First-principles data

According to MACE-MPA-0 (machine-learned potential), rhombohedral TaSiC2 (R3m) has a bulk elastic modulus of 166 GPa. According to PBEsol, tetragonal InAg (P4/mmm) (-1% (100) biaxial strain) has a lowest ω_opt(Γ) (< 0 if imaginary) of 78.58 cm^-1. According to r2SCAN, GeC7 (P-43m) has a V/N of 7.1 A^3/atom. At the PBE level, tetragonal WHfO5 (I4mm) (remark: doubtful) shows a CBM effective mass of 0.46 m0. At the PBE level, W2In2PC (Amm2) (remark: doubtful: it includes the strain energy of another functional's geometry) shows a formation enthalpy of 0.25 eV/atom. According to PBE, tetragonal BYNO (Ba2YNbO6) (P4/mmm) (P4/mmm ordered phase, 33% dissimilar pairs) has an energy difference ΔE with respect to the Fm-3m ordered configuration of 122.1 meV/atom. According to r2SCAN+D3(BJ), Ga2Se2Te (R3m) (remark: doubtful: it includes the strain energy of another functional's geometry) has a formation enthalpy of -0.40 eV/atom. According to rVV10, 2H-tungsten ditelluride (P6_3/mmc) has a bulk elastic modulus of 40 GPa.